Computed values

When orthorhombic Li3TaS4 in Pmn2_1 is calculated with DD-r²SCANH with spin-orbit coupling, the excess of the least direct gap over the band gap by DD-r2SCANH is 0.05 eV.

We ran HSE on hexagonal sodium telluride (Na2Te) in P6_3/mmc and found that its calculated least direct gap is 1.76 eV.

When orthorhombic AgS in Cmce is calculated with HSEsol, the formation energy is -0.04 eV/atom.

When rhombohedral PbMgMn2O6 in R-3 is calculated with r²SCAN+rVV10, the formation energy is -2.15 eV/atom.

When monoclinic CuHgMn2O6 in C2/m is calculated with r²SCAN, the calculated least direct gap is 1.01 eV.

When cubic CaCo2O4 in Fd-3m is calculated with r²SCAN+U, the bulk modulus is 190 GPa.

When TaVW2 in Fm-3m is calculated with r²SCAN, the formation energy is -0.04 eV/atom.

When PbB2O3F2 in Pc is calculated with r²SCAN+rVV10, the bulk modulus is 65 GPa.

When tetragonal Gd4Te7 in P-4m2 is calculated with r²SCAN+rVV10, the formation energy is -1.49 eV/atom.

We ran HSE on trigonal AlSiTe3 in P-31m and found that its calculated band gap is 1.57 eV.

When Si5P4 in I-4 is calculated with r²SCAN, the volume is 19.7 Å³/atom.

When CrB-type strontium monogermanide in Cmcm is calculated with GGA-PBE, the formation energy is -0.62 eV/atom.

We ran r²SCAN+U on rhombohedral CdNi4O8 in R-3m and found that its formation energy is -0.92 eV/atom.

When rhombohedral KPS3 in R3m is calculated with r²SCAN+rVV10, the density is 1.98 g/cm³, the energy above competing phases is 61 meV/atom and the cohesive energy is 3.46 eV/atom.

We ran PBEsol+DMFT at 600 K, paramagnetic on MnTiI5 in C2/m (double counting: following, kelvin: 600) and found that its paramagnet's largest lasting local moment along one axis by DMFT is 4.8 μB and its largest instantaneous local moment along one axis by DMFT is 4.86 μB.

When rhombohedral ScWC2 in R-3m is calculated with GGA-PBE, the volume is 11.2 Å³/atom.

When FeCoPt2 in P4/mmm is calculated with r²SCAN+rVV10, the formation energy is -0.29 eV/atom.

When triclinic Cs10Cu9Cl20 in P-1 is calculated with r²SCAN, the volume is 34.1 Å³/atom.

When rhombohedral SiBCP in R3m is calculated with GGA-PBE, the density is 2.99 g/cm³, the energy above competing phases is 100 meV/atom and the cohesive energy is 5.75 eV/atom.

When cubic perovskite CsCdF3 in Pm-3m is calculated with r²SCAN, the bulk modulus is 65 GPa. Experimentally, it has a bulk modulus of 63.31 GPa (cubic perovskite, 298 K, adiabatic, from single-crystal elastic constants, ultrasonic pulse).

We ran GGA-PBE on orthorhombic HfCrB4 in Cmmm and found that its density is 8.50 g/cm³, its energy above competing phases is 35 meV/atom, its cohesive energy is 6.60 eV/atom and its states at Fermi level is 0.30 per eV per atom.

We ran HSE on CaZn(CO3)2 in R32 and found that its calculated least direct gap is 6.34 eV.

We ran HSE06+D3 on monoclinic bismuth orthoborate (BiBO3) in P2/c and found that its calculated least direct gap is 4.04 eV, its calculated band gap with spin-orbit coupling is 3.29 eV, its density is 7.01 g/cm³ and its energy above competing phases is 41 meV/atom.

We ran r²SCAN on hexagonal Ti6PdSb in P6_3/mmc and found that its magnetic moment is 0.13 μB/atom.

When cubic iodine (I) in Fm-3m is calculated with GGA-PBE, the magnetic moment is 0.00 μB/atom.

When orthorhombic YMnRh in Imma is calculated with r²SCAN, the magnetic moment is 0.00 μB/atom.

When Ni3BiSbS2 in R-3m is calculated with r²SCAN, the magnetic moment is 0.00 μB/atom.

When orthorhombic LiMnCl4 in Fdd2 is calculated with r²SCAN+U+rVV10, the density is 2.71 g/cm³.

We ran r²SCAN on cubic NaCd3 in Fm-3m and found that its calculated band gap is 0.00 eV.

We ran r²SCAN on monoclinic FrSb3F10 in C2/m and found that its formation energy is -2.53 eV/atom.

When trigonal KCo2ScS4 in P-3m1 is calculated with r²SCAN+rVV10, the volume is 20.4 Å³/atom.

When hexagonal ScCo3Be2 in P6/mmm is calculated with GGA-PBE, the formation energy is -0.27 eV/atom.